Calculated properties

melt-quenched amorphous InGaZnO4 (quench rate 270 K/ps), O atom (bonded to 1 In, 1 Ga and 2 Zn; 3.93 Å from the defect) at interstitial H (charge -1; as a hydroxyl; nearest metals Ga at 2.6 Å, Zn at 2.6 Å, Ga at 2.7 Å, Zn at 2.7 Å and In at 3.0 Å) | DFT (r2SCAN) (remark: such values missed their lab check; a learned potential made the glass; it may ionize in a larger cell; metals trap two of the electrons, and in HSE06 such forms are almost never as stable as charge +1; includes a lasting rearrangement of the glass) | ¹⁷O quadrupolar coupling constant C_Q: 2.24 MHz | η (EFG): 0.24
oxygen vacancy near the a-HfO2/a-In3GaZn2O8 interface, 0.0 Å into the amorphous HfO2 from interface 2, total charge 0, reaction: the O vacancy + H2 → 2 H on its cations | HISS (remark: one path at one site in one model; may include a change elsewhere in the stack; not checked against measurements) | E_TS − E(site⁰) − E(H2, gas): 0.99 eV | formation energy of the final state from the neutral site and gas-phase H2: -0.16 eV
Cl2 adsorbed on bare InP(110), coverage 0.68 per nm², intact | r2SCAN+rVV10 (remark: at best metastable, as a reacted form is lower in r2SCAN+rVV10) | sum of the net atomic Bader charges over the adsorbate: -0.38 e | ΔE_vac on adsorption: 0.40 eV
bare Pt(111), reaction Ru(tmm)(CO)3 → Ru(tmm)(CO)2* + CO* (Ru(tmm)(CO)3 = tricarbonyl(trimethylenemethane)ruthenium) at a full inhibitor layer of trimethoxy(propyl)silane (bound by Si(nPr)(OMe)3 → SiC6H15O3* + ½ H2; 1.8 per nm²), less one molecule per cell,, 1.67 nm² cell, gas at 10 Pa | transition-state theory on optB88-vdW//r2SCAN+rVV10 (remark: not checked against measurements; the product can fall back, so it assumes a further step that takes 1 s; with estimated vibrations) | log10(r_net / s⁻¹) per site at 150 °C, competing reactions neglected: -0.5 | log10(r_net / s⁻¹) per site at 250 °C, competing reactions neglected: -0.1 | log10(r_net / s⁻¹) per site at 350 °C, competing reactions neglected: 0.1
diamond(111), with one H on each top C atom, reaction C-H* + HfCl4 → C-HfCl3* + HCl (ligand exchange on a hydrogen-ended surface), 0.88 nm² cell | HSE06-D3(BJ)//r2SCAN+rVV10 (remark: not checked against measurements) | activation barrier relative to the adsorbed state: 3.58 eV | relative energy of the transition state (zero = separated reactants): 3.07 eV | barrier for the back reaction of the adsorbed products: 1.17 eV | maximum uphill energy along the full pathway through desorption, from any state to any later one: 3.58 eV
slab model of the orthorhombic Pca21 Hf0.5Zr0.5O2 (011) surface (free-standing, 8 cation layers), polar axis c, Hf and Zr in alternate planes, in-plane lattice relaxed, with areas as cut, with 1 × (OH⁻ added on the positive face and H⁺ added on the negative face) per 37 Å² cell | r2SCAN+rVV10 (remark: not checked against measurements) | expansion (+) or contraction (−) of the 7–8 cation layer spacing relative to bulk (numbering starts at the face the polarization points toward): -8.4 %
reaction of adsorbed CoCl with adsorbed H to give adsorbed Co and adsorbed HCl on Al/Co-terminated CoAl(110) | r2SCAN+rVV10//rev-vdW-DF2 (remark: the same calculation in rev-vdW-DF2 missed its lab check; the energy of spin polarization is rev-vdW-DF2's; the program warned about an electronic state; may be too high, as its change with spin is borrowed; no saddle was found on the path; the slab's lower magnetic state isn't used; the top lies below the separated reactants or products) | barrier along the proposed path, relative to the separately adsorbed reactants: 2.20 eV
gaseous InCl(OH), name: chloro(hydroxo)indium | ωB97X-D3(BJ) | internuclear separation R(In–Cl): 2.339 Å | internuclear separation R(In–O): 1.997 Å | Cl–In–O angle: 115 deg
otherwise uncovered silicon (001) surface with 2×1 periodicity, reaction Ga(CH3)2* → GaCH3* + CH3* (decomposition of an adsorbed fragment; the group's CH3 moves to a surface Si atom that is three or more bonds from its site, and its Ga atom bonds to a surface Si atom that is two bonds from its site) at the two atoms of one dimer (Si-Ga(CH3)2 and Si-CH3), 2.36 nm² cell | HSE06-D3(BJ)//r2SCAN+rVV10 (remark: not checked against measurements; a state with two lone dangling bonds may have a lower, spin-polarized form) | reaction energy ΔE: -1.14 eV
reaction Ni(CH2CHCH2)(Cp)* → Ni(cyclo[CCHCHCHCH])(CH2CHCH2)* + H* on Ni-terminated δ-Ni2Si(100) (axes b < a < c) | harmonic transition-state theory on r2SCAN+rVV10//rev-vdW-DF2 (remark: the same calculation in rev-vdW-DF2 missed its lab check on barriers; close to its periodic image, so may depend on the cell's size; the barrier may be too low, as DFT didn't follow the whole path) | lg(k_fwd/s⁻¹) at 200 °C: -0.2 | lg(k_fwd/s⁻¹) at 300 °C: 2.2 | lg(k_fwd/s⁻¹) at 400 °C: 3.9 | log10 of the reverse reaction rate per site in s⁻¹ at unit coverages and 300 °C: 1.8 | log10 of the reactive uptake coefficient per gas-surface collision at T = 300 °C: 0.0
gaseous GaF2Cl, name: chlorodifluorogallium | CCSD(T)//ωB97X-D3(BJ) (remark: not checked against measurements) | adiabatic ionisation potential (AIP): 12.26 eV | vertical EA: 0.55 eV | electron affinity (adiabatic): 1.79 eV | negative-ion vertical detachment energy: 3.21 eV
amorphous TiO2 film surface with an areal OH density of 4.1/nm², reaction [C5H7O2]* + MoO2Cl2 → Cl* + [C5H7O2]MoO2Cl* at a full inhibitor layer of acetylacetone (enol) (bound by Hacac + OH* → C5H7O2* + H2O; 2.0 per nm²), less one molecule per cell,, 1.46 nm² cell, gas at 10 Pa | transition-state theory on rev-vdW-DF2//r2SCAN+rVV10 (remark: not checked against measurements; one patch of a glass that a learned potential made; the product can fall back, so it assumes a further step that takes 1 s; with estimated vibrations) | log10(r_net / s⁻¹) per site at 250 °C, competing reactions neglected: -7.3 | log10(r_net / s⁻¹) per site at 400 °C, competing reactions neglected: -8.6 | log10(r_net / s⁻¹) per site at 550 °C, competing reactions neglected: -9.5
S at the (221)[1-10] Σ9 STGB of fcc Rh, interstitial, 4.62 solute atoms per nm² | PBEsol + Landauer transport (remark: the same calculation in r2SCAN missed its lab check on pure metals' clean boundaries; may not be converged) | added area-specific resistance vs. the undoped boundary: 0.098 fΩ m² | RA: 0.505 fΩ m² | ⟨R⟩, average electron reflection probability: 53.1 % | Landauer–Büttiker conductance per unit area: 1.052 ×10¹⁵ S/m²
tetragonal (P42/nmc) HfO2 co-doped with 6.25 at.% Si and 6.25 at.% Ce (cation basis), stress-free, one quasi-random Hf28Si2Ce2O64 cell | r2SCAN+rVV10 (remark: the tetragonal cell is distorted, and is tetragonal only on average) | average Bader charge per Si atom: 3.32 e | average Bader charge per Hf atom: 2.74 e | average Bader charge per Ce atom: 2.43 e | average Bader charge per O atom: -1.38 e
the gas-phase dissociative ionization e⁻ + InClBr → InBr + Cl⁺ + 2 e⁻ | ωB97M-V//ωB97X-D3(BJ) (remark: not checked against measurements) | thermochemical threshold at 0 K: 14.92 eV
aqueous oxidation of the Si-H bond of Si(OSiH3)(SiH3)2-H (a cluster model of silicon's native oxide) by peracetic acid, 3 further explicit waters, etchant at 1 mol/L, multistep oxidation | ωB97M-V/C-PCM//B3LYP-D4 (remark: this method missed its lab check) | ΔG of the reactant complex vs. separated reactants (25 °C): 34.2 kJ/mol | Gibbs free energy of the first transition state (Si-O bond formation and 2 H transfers) relative to the separated reactants at 25 °C: 75.5 kJ/mol | Gibbs energy of the addition intermediate at 25 °C measured from the isolated reactants: 66.5 kJ/mol | second transition-state free energy at 25 °C for oxygen–hydrogen bond formation with hydrogen transfer and cleavage of the Si–H and O–O bonds, referenced to infinitely separated reactants: 118.5 kJ/mol | ΔG of the product complex vs. separated reactants (25 °C): -409.5 kJ/mol
pair of neutral Hf and Ir atoms in vacuum, lowest electronic state found, head-on collision, by centre-of-mass energy | scalar-relativistic Hartree-Fock (remark: not checked against measurements; lacks spin-orbit coupling, which matters here) | minimum internuclear distance at a collision energy of 1 eV: 1.893 Å | minimum internuclear distance at a collision energy of 3 eV: 1.797 Å | minimum internuclear distance at a collision energy of 10 eV: 1.627 Å | minimum internuclear distance at a collision energy of 30 eV: 1.435 Å | minimum internuclear distance at a collision energy of 100 eV: 1.201 Å
hydrogenated amorphous silicon carbon nitride (SiCN:H) with 39 at.% H (model composition Si36N22C28H54), one HCl molecule, at one cell's lowest site, centred 2.79 Å from the nearest atom of the undisturbed glass, closest contact H to H 1.54 Å | r2SCAN+rVV10 (remark: not checked against measurements; the glass is a bond-switching model; for the intact gas, which may also react with the glass) | energy of solution from the gas phase (negative if energetically favourable): -0.47 eV | zero-point energy correction to the solution energy: 0.04 eV
surface reaction Hf(NH)(ads) → HfN(ads) + H(ads) on HfN(100) with mixed Hf/N termination | r2SCAN+rVV10//rev-vdW-DF2 (remark: the same calculation in rev-vdW-DF2 missed its lab check; the program warned about an electronic state; the barrier may be too low, as DFT didn't follow the whole path) | activation energy from the adsorbed reactant: 0.88 eV
gas-phase dissociation Ga(C5Me5)⁺ → Ga + C5Me5⁺ | ωB97M-V//ωB97X-D3(BJ) (remark: not checked against measurements; a structure keeps a stray imaginary mode) | fragmentation energy at 0 K: 3.02 eV
MoOBr* → MoO* + Br* on the Mo/N-terminated β-Mo2N(001) surface | RPBE//rev-vdW-DF2 (remark: this method puts whole depositions too far uphill) | reaction energy relative to isolated adsorbed species, without coadsorbate interactions: 0.84 eV
reaction Al(CH3CH(CH2)CH3)2(CH2CHCH2)* → Al(CH3CH(CH2)CH3)2* + CH2CHCH2* on Al/Rh-terminated RhAl(110) | rev-vdW-DF2 (remark: this method puts whole depositions too far uphill; a bond is so stretched that an adsorbate may be little more than its pieces) | reaction energy relative to isolated adsorbed species, without coadsorbate interactions: -0.47 eV
Lu5Ir3 (P63/mcm), r2SCAN structure | HSE06 + Boltzmann transport with a constant mean free path (remark: not checked against measurements) | relative resistivity change in a transverse magnetic field (orbital effect, averaged over three axes, B times mean free path of 100 T nm): 3.6 % | relative resistivity change in a transverse magnetic field (orbital effect, averaged over three axes, B times mean free path of 1000 T nm): 74 % | longitudinal Lorentz-force magnetoresistance Δρ/ρ_0 (three-axis mean, B × mean free path = 100 T nm): 2.0 % | longitudinal Lorentz-force magnetoresistance Δρ/ρ_0 (three-axis mean, B × mean free path = 1000 T nm): 26 %
palladium (Pd) (No. 225), H interstitial at the 1/2⟨110⟩ edge dislocation, Burgers vector 1/2⟨110⟩, line along ⟨112⟩, glide plane (111), one defect per 9.5 Å of line | DFT-PBEsol (remark: the same calculation in r2SCAN missed its lab check) | defect–dislocation binding energy, positive for attraction: 0.16 eV